First-principles data

| formula | symmetry | system | method | phonon frequency ω of the strongest Raman-active mode with 50 < ω < 400 cm⁻¹ [cm^-1] | Raman efficiency of the most intense line between 50 and 400 cm⁻¹ [10⁻⁹ per cm and steradian] | total Raman scattering efficiency in the 50–400 cm⁻¹ range (excluding LO modes) [10⁻⁹ per cm and steradian] | area fraction of the most intense Raman band in the 50–400 cm⁻¹ range among all bands above 50 cm⁻¹ (excluding longitudinal modes) [%] | maximum zone-center phonon frequency without the nonanalytic correction [cm^-1] |
|---|---|---|---|---|---|---|---|---|
| RbClF4 | P4/m | window: 50 400 | r²SCAN | 76 | 461.3 | 616.9 | 59 | 527 |